According to r2SCAN, vanadium nitride (VN) [P-6m2] (with the lattice vectors of WN) (remark: doubtful) has a density of states within about 0.2 eV of the Fermi level of 0.116 states/eV per atom.

According to PW91, ScNiZn2 intermetallic [Fm-3m] has a density of states within about 0.2 eV of the Fermi level of 0.496 states/eV per atom and a mean Fermi velocity of 4.871 10⁵ m/s.

According to PBEsol, cesium silver gallium chloride (Cs2AgGaCl6) [P4/mmm] (at 1 GPa) has a density of states within about 0.2 eV of the Fermi level of 0.108 states/eV per atom.

At the PBEsol level, LiInAuSn intermetallic [F-43m] shows a density of states within about 0.2 eV of the Fermi level of 0.447 states/eV per atom.

At the PBE level, niobium arsenide (Nb3As) [Pm-3n] ([001]–[110] shear strain: +1.12%) (remark: doubtful) shows a density of states within about 0.2 eV of the Fermi level of 0.465 states/eV per atom.

According to PBEsol, TaNbCo4 intermetallic [F-43m] (+2% uniaxial strain parallel to [001]) has a density of states within about 0.2 eV of the Fermi level of 1.514 states/eV per atom, a spin polarisation near the Fermi level of -9.36 %, a largest spin moment on one atom of 0.220 μB, an energy relative to the unstrained cell of 4.162 meV/atom and a uniaxial stress, positive in tension of 5.531 GPa.

At the LDA level, CrPC [R-3m] shows a density of states within about 0.2 eV of the Fermi level of 0.693 states/eV per atom.

According to PBEsol, TaWN2 [P-6m2] (-2.25% biaxial strain in the (10-10) plane) has a density of states within about 0.2 eV of the Fermi level of 0.402 states/eV per atom, a mean Fermi velocity of 5.658 10⁵ m/s, an energy relative to the unstrained cell of 27.79 meV/atom and a mean in-plane stress, positive in tension of -19.50 GPa.

According to PBE, Nb6TlIn intermetallic [Pm-3] has a density of states within about 0.2 eV of the Fermi level of 1.491 states/eV per atom.

At the PBEsol level, CrCo2Al [Fm-3m] (+2.4% biaxial strain in the (001) plane, other dimensions held) shows a density of states within about 0.2 eV of the Fermi level of 1.005 states/eV per atom, a mean Fermi velocity of 1.218 10⁵ m/s, a spin polarisation near the Fermi level of 98.69 %, a largest spin moment on one atom of 1.539 μB and a mean in-plane stress, positive in tension of 10.16 GPa.

According to PBEsol, MoSiC2 [P-4m2] has a density of states within about 0.2 eV of the Fermi level of 0.672 states/eV per atom and a mean Fermi velocity of 3.864 10⁵ m/s.

According to LDA, manganese nickel silver phosphide (Mn3Ni2AgP3) [Amm2] ((001) plane strained biaxially by +0.8%) has a density of states within about 0.2 eV of the Fermi level of 0.648 states/eV per atom, a spin polarisation near the Fermi level of -38.39 % and a largest spin moment on one atom of 2.164 μB.

At the PBEsol level, platinum palladium silicide (PtPd3Si4) [P4mm] shows a density of states within about 0.2 eV of the Fermi level of 0.240 states/eV per atom.

In experiments on Fe0.5Ni0.5 (alloy, Fm-3m), the ordered moment is 2.54 μB (single crystal, for Fe, 300 K, disordered, neutron scattering). According to r2SCAN, L10 NiFe [P4/mmm] has a density of states within about 0.2 eV of the Fermi level of 0.550 states/eV per atom, a mean Fermi velocity of 5.618 10⁵ m/s, a spin polarisation near the Fermi level of -53.27 % and a largest spin moment on one atom of 2.859 μB.

At the SCAN level, Li3Zn2 intermetallic [R-3m] shows a density of states within about 0.2 eV of the Fermi level of 0.326 states/eV per atom.

At the AM05 level, scandium zinc silicide (Sc2ZnSi) [P4/mmm] shows a density of states within about 0.2 eV of the Fermi level of 0.678 states/eV per atom and a mean Fermi velocity of 2.946 10⁵ m/s.

At the PBEsol level, cubic MoSrO3 (at 2 GPa) shows a density of states within about 0.2 eV of the Fermi level of 0.344 states/eV per atom.

At the rSCAN level, HfTiCN [R3m] (-0.5% uniaxial strain parallel to [11-20]) shows a density of states within about 0.2 eV of the Fermi level of 0.297 states/eV per atom and a mean Fermi velocity of 6.712 10⁵ m/s.

At the r2SCAN level, NiRuGeSi [Pm] ((001) plane strained biaxially by -3%) shows a density of states within about 0.2 eV of the Fermi level of 0.282 states/eV per atom.

At the LDA level, YTe3 [Cmcm] (+1.5% shear strain between [010] and [001]) shows a density of states within about 0.2 eV of the Fermi level of 0.242 states/eV per atom.

At the PBEsol level, molybdenum nickel phosphide (MoNiP) [P-62m] (with the lattice vectors of MnNiP) shows a density of states within about 0.2 eV of the Fermi level of 0.651 states/eV per atom.

At the RPBE+D3 level, Ce2BeAs2Te [P-6m2] (at 3 GPa) (remark: doubtful) shows a density of states within about 0.2 eV of the Fermi level of 1.876 states/eV per atom and a spin polarisation near the Fermi level of 95.69 %.

According to r2SCAN, SnSi4C2Ge3 [Cm] ((001) plane strained biaxially by -1%) has a density of states within about 0.2 eV of the Fermi level of 0.044 states/eV per atom, an energy relative to the unstrained cell of 2.503 meV/atom and a mean in-plane stress, positive in tension of -2.312 GPa.

At the LDA level, NbSTe [R3m] shows a density of states within about 0.2 eV of the Fermi level of 1.058 states/eV per atom and a mean Fermi velocity of 2.089 10⁵ m/s.

At the PBEsol level, Mn3Fe3Sn2 intermetallic [P-6m2] ((0001) plane strained biaxially by +1%) shows a density of states within about 0.2 eV of the Fermi level of 0.771 states/eV per atom, a spin polarisation near the Fermi level of 27.31 %, a largest spin moment on one atom of 1.888 μB, an energy relative to the unstrained cell of 2.249 meV/atom and a mean in-plane stress, positive in tension of 2.807 GPa.

At the PBEsol level, Cr3TaCN3 [P3m1] (+1.6% uniaxial strain along [0001]) shows a density of states within about 0.2 eV of the Fermi level of 0.416 states/eV per atom, an energy relative to the unstrained cell of 4.923 meV/atom and a uniaxial stress, positive in tension of 11.23 GPa.

According to GFN1-xTB (tight binding), AlB3N3P [P3m1] has a density of states within about 0.2 eV of the Fermi level of 0.059 states/eV per atom.

Experimentally, Re (hcp (A3), P63/mmc) has a Young's modulus of 465.82 GPa. Experimentally, Re (hcp, P63/mmc) has a shear modulus of 181 GPa. At the PBE level, Re [Fm-3m] shows a density of states within about 0.2 eV of the Fermi level of 0.860 states/eV per atom, a mean Fermi velocity of 7.226 10⁵ m/s, a shear modulus (Hill average) of 186.9 GPa, a Young's modulus (Hill average) of 478.9 GPa, an elastic constant C11 of 557.1 GPa and an elastic constant C12 of 268.2 GPa.

According to PBEsol, CoRhAl [P3m1] has a density of states within about 0.2 eV of the Fermi level of 0.879 states/eV per atom, a mean Fermi velocity of 2.990 10⁵ m/s and a spin polarisation near the Fermi level of -38.54 %.

At the LDA level, barium palladium germanide (BaPd2Ge2) [I4/mmm] (at 8 GPa) shows a density of states within about 0.2 eV of the Fermi level of 0.776 states/eV per atom.

At the RPBE level, zirconium hafnium tantalum germanide (Zr2HfTaGe4) [Pmmm] ((010) plane strained biaxially by +1%) shows a density of states within about 0.2 eV of the Fermi level of 0.467 states/eV per atom.

According to LDA, tantalum tungsten nitride (Ta2WN3) [P-6] has a density of states within about 0.2 eV of the Fermi level of 0.361 states/eV per atom.